According to r2SCAN+rVV10, the reaction Si-Si + H2 → Si-H + H-Si of one molecule with one Si-Si bond in silicon (amorphous, hydrogenated, 10 at.% H, cell formula H12Si108) (at one 2.36 Å bond picked as typical, with the attacked Si bonded to 4 Si, and the leaving Si to 4 Si at angles of 88°, 102° and 111° to the bond, at the transition state) (remark: a learned potential made the glass; other bonds change too) has a Bader charge of the attacked Si of 0.63 e, a Bader charge of the leaving Si of 0.13 e, a Bader charge of the molecule's attacking H of -0.38 e and a Bader charge of the transferred H of -0.44 e.
At the rev-vdW-DF2 level, one Mn atom on free-standing pristine monolayer 1H-TaS2 (where it lands, in a periodic sheet of 48 atoms) shows a work function (on the atom's side) of 5.61 eV.
At the DD-RSH-CAM level, a Cu substitutional on Hf in ordered Hf0.5Zr0.5O2 (space group #4) (ordered alloy) (remark: less sure for a partly filled d or f shell; the carriers may be the host's own; a charge may not be stable; this method missed its lab check) shows a transition level above valence band (+3/+1) of 1.15 eV and a transition level below conduction band (+3/+1) of 5.59 eV.
According to r2SCAN+rVV10, a parallel bilayer of HfSe2 on GaSe in AbbA AbC stacking (stacking written from the bottom layer up, anion sites capitalized, lattice mismatch fully accommodated by strain) (remark: not checked against measurements) has an energy relative to AbbA BcA stacking of 73.09 meV per unit cell, an interlayer spacing between the facing atomic planes of 3.829 Å and an electrostatic potential step (vacuum above minus below) of -105.3 mV.
At the rev-vdW-DF2 level, O2 adsorbed on the bare (111) facet of Pd (associative (non-dissociative) adsorption at 0.95 nm⁻²) shows a shortest bond from adsorbate O to surface Pd of 2.01 Å.
At the r2SCAN level, Ta (space group #229) (pure shear stress on the (110) plane in the [1-10] direction) (remark: this method missed its lab check; the functionals may not fail in the same way) shows an ideal shear strength (first peak of the true stress) of 4.72 GPa and a ratio of the ideal strength to the shear modulus of 0.094.
According to optB88-vdW//rev-vdW-DF2, atomic H adsorbed on Al-terminated θ-CuAl2(001) (remark: the same calculation in rev-vdW-DF2 missed its lab check) has a formation energy (against H2(g)) of -0.14 eV.
According to r2SCAN+rVV10, the perovskite polymorph of SrZrO3 (Pnma (No. 62), relaxed to zero stress) (remark: not checked against measurements) has a mean bond length of Sr of 2.671 Å, an effective coordination number of Sr of 7.8, a mean bond length of Zr of 2.097 Å and an effective coordination number of Zr of 6.
According to DD-PBE0, F_O in a-InGaZnO4 (at an O site originally bonded to Ga at 1.92 Å, Zn at 2.00 Å, Ga at 2.11 Å, In at 2.25 Å) (remark: a learned potential made the glass; not checked against measurements; one site in one model) has a transition level below conduction band (+1/-1) of -0.35 eV.
According to HSE06, B11 AuTi (at the r2SCAN equilibrium geometry) has a ballistic conductance per area (across the (001) plane) of 0.341 ×10¹⁵ S/m², a ballistic conductance per area (across the (100) plane) of 0.642 ×10¹⁵ S/m², a ballistic conductance per area (across the (110) plane) of 0.600 ×10¹⁵ S/m², a ballistic conductance per area (across the (101) plane) of 0.585 ×10¹⁵ S/m² and a ballistic conductance per area (across the (111) plane) of 0.569 ×10¹⁵ S/m².
At the ωB97M-V//ωB97X-D3(BJ) level, the gas-phase dissociative ionization e⁻ + As(vinyl)3 → As(vinyl)2⁺ + C2H3 + 2 e⁻ (remark: not checked against measurements) shows a thermochemical threshold energy at 0 K of 10.20 eV.
At the RPBE + dilute-defect thermodynamics level, a vacant Re site in AlRe2 (space group #139) (remark: not checked against measurements) shows an effective formation energy at low temperature (stoichiometric crystal) of 2.44 eV.
At the HSE06 level, Gd on Sn's site in α-SnO (space group P4/nmm) (remark: a further charge may be stable; this method missed its lab check) shows a highest stable charge of 1 e and a lowest stable charge of 0.00 e.
According to ωB97M-V/SMD//B3LYP-D4, the first transition state in the aqueous oxidation of the Ge-Te bond of GeH2(OH)-TeGeH3 (a cluster model of GeTe) by Br2 (3 further explicit waters, etchant at 1 mol/L, multistep oxidation; at this point: Te-Br forms) has a Ge-Te Wiberg bond order (bond to the leaving group) of 1, an intrinsic atomic orbital charge on the central Ge of 0.74 e and an intrinsic atomic orbital charge on the leaving Te of -0.16 e.
At the ωB97X-D3(BJ) level, gaseous Ru(N2)⁺ (quartet, cation of: (dinitrogen)ruthenium) shows a Ru-N distance (center to ligand) of 2.115 Å.
At the r2SCAN-D4//ωB97X-D3(BJ) level, gaseous SiCl3(dmp) (name: trichloro(3-dimethylaminopropyl)silane) (remark: not checked against measurements) shows a vertical ionization energy of 8.29 eV, an adiabatic ionization energy of 7.45 eV, an adiabatic electron affinity of 0.51 eV and an anion vertical detachment energy of 2.23 eV.